Formula  Symmetry  Method  Energy separation ΔE to the next valence band [eV]
Na4Bi3InS8  R-3m  DFT-r2SCAN  0.00
Cs4CdP2  R-3m  r²SCAN+rVV10  0.23
C11H11N3O2  P-1  r²SCAN+rVV10  0.26
Hg4BeSe5  I-4  r²SCAN+rVV10  0.00